{"formula": "CsGaS2-mC16", "xc": "DFT (PBEsol)", "remark": "without LO-TO splitting", "top zone-centre optical mode [cm-1]": 383}